Computed values

Calculations on rhombohedral Ti2CO (No. 166) with MACE-MPA-0 (machine-learned potential) yield a formation energy of -1.88 eV/atom.
Calculations on monoclinic ZrTiSn3Se10 (No. 8) with r²SCAN+D3(BJ) yield a formation energy of -0.79 eV/atom.